DFT results

PBEsol+DMFT predicts that Pd6Ge2S (P-62m) has a max. long-lived d moment (PM state) of 0.019 Bohr magnetons and a maximum short-time (τ = 0) d-shell moment of 0.750 Bohr magnetons. r2SCAN predicts that CoAl₂TeO₈(010) (Cmmm, no. 65) (9.5 Å thick film) has a CBM depth below vacuum of 7.53 eV. rVV10 predicts that a neutral Co interstitial in Co3Te4 (R-3m) (28-atom cell) has a density of states N(E) averaged over approximately E_F ± 0.4 eV of 0.897 states/eV per atom, a spin polarization P close to the Fermi level of -26.77 %, a net spin magnetisation per cell of 6.272 Bohr magnetons and a highest spin moment of any atom of 0.965 Bohr magnetons. HSE06 predicts that a neutral Sn vacancy (V_Sn) in zirconium tin oxide ZrSn₂O₆ (P-31m, no. 162) (27-atom simulation cell) has a calculated maximum gap around the Fermi energy of 2.579 eV, a calculated HOMO-LUMO energy gap ΔE_HL of 0.000 eV, a net spin magnetisation per cell of 4 Bohr magnetons and a highest spin moment of any atom of 0.431 Bohr magnetons. r2SCAN predicts that Sr₂Sb₂Te(101) (I4/mmm, no. 139) (4.2 Å thick film) has a CBM depth below vacuum of 2.76 eV. LDA gives a nanosheet of AgP₂VS₆ (remark: not the ground state) a highest spin moment of any atom of 1.766 Bohr magnetons. r2SCAN predicts that the (001) surface of Ta-Nb-W compound Ta₅NbW₆ (Immm, no. 71) (6.8 Å thick film) has a vacuum work function of 4.86 eV. rev-vdW-DF2 predicts that Hf2CN (I41/amd) has a calculated bandgap energy of 0.00 eV. r²SCAN+D3(BJ)-ATM gives VCu8 (I4/mmm) (remark: not the ground state) a total magnetic moment per atom of 0.31 μ_B/atom. MS0 gives a neutral Al-on-Co antisite (Al_Co) in Co-Al compound CoAl₁₁ (P-3m1, no. 164) (48-site supercell, μ_Co at the Co-rich limit) (remark: doubtful: it includes the strain energy of another functional's geometry) a defect formation enthalpy ΔH_f of 0.79 eV. PBEsol gives the magnesium zinc selenide Mg₃Zn₄Se₇ (R3m, no. 160) a ΔH_f of -0.89 eV/atom. r²SCAN+SOC gives Sb on the P site (Sb_P) (site 2 of 3) in Ga₇NP₃As₃ (Cm, no. 8) (1 of 9 replaced) (remark: doubtful: it includes the strain energy of another functional's geometry) a ΔE_sub of 1.11 eV. RS-DDH gives Rb2NaInF6 (Fm-3m) a calculated maximum gap around the Fermi energy of 10.74 eV and a calculated HOMO-LUMO energy gap ΔE_HL of 10.74 eV. MACE-MPA-0 (machine-learned potential) predicts that the (0001) surface of V-Co compound VCo₃ (P6₃/mmc, no. 194) (12.0 Å thick film) has a surface energy per unit area of 2.32 J m⁻². r2SCAN predicts that the (11-20) surface of niobium chromium aluminum carbide Nb₃CrAl₂C₂ (P3m1, no. 156) (7.6 Å thick film) has a density of states N(E) averaged over approximately E_F ± 0.2 eV of 0.559 states/eV per atom, a spin polarization P close to the Fermi level of 18.56 % and a highest spin moment of any atom of 2.723 Bohr magnetons. LDA gives the (100) surface of Cu2InAlS2Se2 (C2) (11.0 Å film) (remark: doubtful: it includes the strain energy of another functional's geometry) a surface energy per unit area of 1.00 J m⁻².